A 2D sheet of GaInSSe (uniaxially strained by -1% along a shortest lattice vector) was studied in HSE03, where its VBM depth below vacuum equals 6.30 eV. A 2D sheet of PbBr2 was studied in r²SCAN, where its VBM depth below vacuum equals 7.27 eV. A 2D sheet of GaInSe2 (uniaxially strained by +3.2% along a shortest lattice vector, transverse dimensions unchanged) was studied in LDA (remark: doubtful), where its VBM depth below vacuum equals 5.90 eV. A sheet of BiSbTe3 was studied in GGA-PBE, where its VBM depth below vacuum equals 5.16 eV. A 2D sheet of GeSe was studied in r²SCAN (remark: doubtful), where its VBM depth below vacuum equals 6.28 eV. A 2D sheet of W2S3Se (+2% in-plane biaxial strain) was studied in MS2 (remark: doubtful), where its VBM depth below vacuum equals 5.79 eV. A 2D sheet of HfSeTe was studied in HSEsol, where its VBM depth below vacuum equals 5.07 eV. A 2D sheet of BiSb3Se6 was studied in GGA-PBE, where its VBM depth below vacuum equals 5.59 eV. A 2D sheet of Pb3CaI8 (+3% in-plane biaxial strain) was studied in HSE06@PBE, where its VBM depth below vacuum equals 7.06 eV. Within LDA, a 2D sheet of GeS (in-plane uniaxial ε = +1.2%, ⊥ shortest lattice translation) is found to have a VBM depth below vacuum of 4.79 eV. Within GGA-PBEsol, a sheet of InS (-0.75% uniaxial strain in its plane, at right angles to a shortest lattice vector) is found to have a VBM depth below vacuum of 6.42 eV. A 2D sheet of GaInS2 was studied in PBE+D3(BJ) (remark: doubtful), where its VBM depth below vacuum equals 6.25 eV.